Computed values

| Compound | Symmetry | Case | Functional | Remark | Result | expt. |
|---|---|---|---|---|---|---|
| lead iron niobium oxide Pb2FeNbO6 | Pmm2, no. 25 | spins alternating (100) planes | B3LYP | - | maximum spin magnetic moment on a single atom 4.062 μB | PbFe0.5Nb0.5O3 (alloy, rhombohedral perovskite, R3): ordered moment 2.55 μB (polycrystal, for Fe, 4.2 K, neutron diffraction) |
| Li2Co12As3P4 | P-6 | - | DFT-PBE | - | maximum spin magnetic moment on a single atom 0.750 μB | - |
| europium cobalt silicide EuCo3Si2 | Imma, no. 74 | - | PBE+U | - | maximum spin magnetic moment on a single atom 6.660 μB | - |
| GeCrTe3 | - | 2D sheet | DFT (LDA) | - | maximum spin magnetic moment on a single atom 2.839 μB | - |
| magnesium cobalt oxide MgCo3O4 | P3m1, no. 156 | - | DFT-PBEsol | not the ground state | maximum spin magnetic moment on a single atom 2.314 μB | - |
| Fe2OF3 | Cmcm, no. 63 | +1% biaxial strain in the (001) plane | DFT-PBE | not the ground state | maximum spin magnetic moment on a single atom 3.951 μB; E(ε) − E(0) 0.793 meV per atom; mean in-plane normal stress in the tension-positive convention 1.418 GPa | - |
| MnSeO4 | Cmcm, no. 63 | spins ferromagnetic | DFT-PBEsol | - | maximum spin magnetic moment on a single atom 4.426 μB | MnSeO4 (α, NiSO4 type, Cmcm): ordered moment 4.76 μB (for Mn, 5 K, neutron diffraction) |
| TiFeO3 | R3c | - | BLYP | not the ground state | maximum spin magnetic moment on a single atom 3.422 μB | TiFeO3 (R-3): ordered moment 4 μB (for Fe, approximate, neutron diffraction) |